BaCaPd4Si4 (P4/nmm) by r²SCAN -> ρ 6.21 g/cm3, ΔE vs. competing phases 64 meV/atom, atomisation energy per atom 4.65 eV atom⁻¹, DOS at E_F 0.48 per eV per atom
cubic La5Nd3O12 (lanthanum neodymium oxide) (No. 199) by HSE -> ρ 6.14 g/cm3, ΔE vs. competing phases 0 meV/atom
hexagonal Mo3AlB8 (molybdenum aluminum boride) (No. 191) by r²SCAN -> ρ 6.47 g/cm3, ΔE vs. competing phases 135 meV/atom, atomisation energy per atom 6.05 eV atom⁻¹, DOS at E_F 0.25 per eV per atom
Ni3Be2 (R-3m) by GGA-PBEsol -> ρ 7.12 g/cm3, ΔE vs. competing phases 28 meV/atom, DOS at E_F 0.39 per eV per atom
monoclinic Hf5ZrC6 (hafnium zirconium carbide) (No. 12) by r²SCAN -> ρ 11.61 g/cm3, ΔE vs. competing phases 2 meV/atom, atomisation energy per atom 8.00 eV atom⁻¹, DOS at E_F 0.12 per eV per atom
orthorhombic Re2B (rhenium boride) (No. 70) by DFT-LDA -> ρ 18.88 g/cm3, ΔE vs. competing phases 72 meV/atom, DOS at E_F 0.40 per eV per atom
cubic ZnInF3 (zinc indium fluoride) (No. 221) by r²SCAN -> ρ 5.64 g/cm3, ΔE vs. competing phases 66 meV/atom, atomisation energy per atom 3.51 eV atom⁻¹
hexagonal RbNaLu2O4 (rubidium sodium lutetium oxide) (No. 194) by r²SCAN -> ρ 7.43 g/cm3, ΔE vs. competing phases 4 meV/atom, atomisation energy per atom 5.73 eV atom⁻¹
triclinic La8Ti7IrNb8O47F (No. 1) by r²SCANh -> ρ 5.78 g/cm3
tetragonal Ir4Be3Zn2 intermetallic (No. 139) by r²SCAN -> ρ 14.50 g/cm3, ΔE vs. competing phases 56 meV/atom, atomisation energy per atom 5.19 eV atom⁻¹, DOS at E_F 0.55 per eV per atom
tetragonal RhVO4 (rhodium vanadium oxide) (No. 109) by r²SCAN+U -> ρ 5.95 g/cm3, ΔE vs. competing phases 20 meV/atom
monoclinic K2ZnZrSe3S (No. 8) by r²SCAN -> ρ 4.05 g/cm3, ΔE vs. competing phases 28 meV/atom, atomisation energy per atom 3.84 eV atom⁻¹
Ba2Mg8Mn3Rh6Pd6 (R-3m) by r²SCAN+rVV10 -> ρ 6.95 g/cm3, atomisation energy per atom 4.16 eV atom⁻¹, DOS at E_F 0.357 per eV per atom
PdSiSe3 (P4212) by rev-vdW-DF2 -> ρ 5.17 g/cm3, ΔE vs. competing phases 53 meV/atom
rhombohedral AgGa2Te4 (silver gallium telluride) (No. 166) by r²SCAN+rVV10 -> ρ 5.94 g/cm3, ΔE vs. competing phases 69 meV/atom, atomisation energy per atom 2.97 eV atom⁻¹, DOS at E_F 0.26 per eV per atom
rhombohedral LiRh7O12 (lithium rhodium oxide) (No. 146) by r²SCAN -> ρ 7.36 g/cm3, ΔE vs. competing phases 32 meV/atom, atomisation energy per atom 4.68 eV atom⁻¹, DOS at E_F 0.41 per eV per atom
orthorhombic In3AlN4 (indium aluminum nitride) (No. 31) by r²SCAN -> ρ 6.30 g/cm3, ΔE vs. competing phases 16 meV/atom, atomisation energy per atom 4.21 eV atom⁻¹
rhombohedral KNbO3 (potassium niobium oxide) (No. 148) by r²SCAN -> ρ 3.93 g/cm3, atomisation energy per atom 5.91 eV atom⁻¹ [experiment: KNbO3 (Amm2): density 4.64 g/cm³ (298 K)]
hexagonal TiTa4N5 (titanium tantalum nitride) (No. 194) by r²SCAN -> ρ 13.32 g/cm3, ΔE vs. competing phases 21 meV/atom, atomisation energy per atom 7.50 eV atom⁻¹, DOS at E_F 0.12 per eV per atom
cubic Tl2Ba2Cu3F12 (thallium barium copper fluoride) (No. 201) by r²SCAN -> ρ 6.39 g/cm3, ΔE vs. competing phases 27 meV/atom, atomisation energy per atom 4.21 eV atom⁻¹
hexagonal Ta2CuAl3 intermetallic (No. 194) by r²SCAN -> ρ 9.43 g/cm3, ΔE vs. competing phases -81 meV/atom, atomisation energy per atom 5.52 eV atom⁻¹, DOS at E_F 0.17 per eV per atom
tetragonal Zn3BeS4 (zinc beryllium sulfide) (No. 121) by r²SCAN+rVV10 -> ρ 3.85 g/cm3, ΔE vs. competing phases 10 meV/atom, atomisation energy per atom 3.68 eV atom⁻¹
trigonal Nb3V9Au6C8 (niobium vanadium gold carbide) (No. 157) by r²SCAN -> ρ 10.32 g/cm3, ΔE vs. competing phases 27 meV/atom, atomisation energy per atom 5.97 eV atom⁻¹, DOS at E_F 0.48 per eV per atom
clinopyroxene ZnSiO3 (C2/c) by r²SCAN -> ρ 4.24 g/cm3, ΔE vs. competing phases 28 meV/atom, atomisation energy per atom 5.40 eV atom⁻¹ [experiment: ZnSiO3 (ilmenite, R-3): density 5.253 g/cm³ (X-ray density, powder X-ray diffraction)]
tetragonal HfPt5Al intermetallic (No. 123) by r²SCAN -> ρ 17.37 g/cm3, ΔE vs. competing phases 16 meV/atom, atomisation energy per atom 6.51 eV atom⁻¹, DOS at E_F 0.29 per eV per atom
trigonal Fe2TeO6 (No. 150) by r²SCAN+rVV10 -> ρ 5.82 g/cm3, atomisation energy per atom 4.75 eV atom⁻¹
monoclinic Mn3Ge2O10 (No. 8) by r²SCAN -> ρ 4.26 g/cm3, atomisation energy per atom 4.94 eV atom⁻¹
tetragonal Cu29Se4 (copper selenide) (No. 99) by r²SCAN+rVV10 -> ρ 8.37 g/cm3, ΔE vs. competing phases 31 meV/atom, atomisation energy per atom 3.97 eV atom⁻¹, DOS at E_F 0.34 per eV per atom
tetragonal Ag10Te (silver telluride) (No. 129) by r²SCAN+rVV10 -> ρ 10.04 g/cm3, ΔE vs. competing phases 15 meV/atom, atomisation energy per atom 3.12 eV atom⁻¹, DOS at E_F 0.31 per eV per atom
triclinic La3GdW6O24 (lanthanum gadolinium tungsten oxide) (No. 1) by r²SCAN -> ρ 6.77 g/cm3, ΔE vs. competing phases 3 meV/atom, atomisation energy per atom 6.73 eV atom⁻¹
tetragonal Cu18Co4Te15 (copper cobalt telluride) (No. 99) by r²SCAN -> ρ 7.18 g/cm3, atomisation energy per atom 3.30 eV atom⁻¹, DOS at E_F 0.377 per eV per atom
Zr2Ge3 (Immm), no spin by r²SCAN -> ρ 7.14 g/cm3, atomisation energy per atom 5.27 eV atom⁻¹, DOS at E_F 0.305 per eV per atom